{"formula": "(001)-oriented FeB-type titanium monoboride surface", "case": "t_film = 4.5 Å", "xc": "DFT (PBEsol)", "surface energy γ [J/m2]": 3.3}
{"formula": "ordered Al0.5Ga0.5P0.5As0.5", "sg": "Pmc21, #26", "xc": "LAK", "remark": "doubtful: it includes the strain energy of another functional's geometry", "formation energy from the elements [eV/atom]": -0.6}
{"formula": "Ba6N2BiSb", "sg": "P-6m2, #187", "xc": "PET-OMAD-S (machine-learned potential)", "maximum zone-centre phonon frequency ω_max of the modelled cell [cm⁻¹]": 445.8, "mixing energy relative to Ba3NSb and Ba3NBi in the P63/mmc structure [meV per atom]": 1.067}
{"formula": "MnFeAs", "sg": "P-62m", "xc": "r2SCAN meta-GGA", "total magnetic moment per atom [μ_B/atom]": 1.6}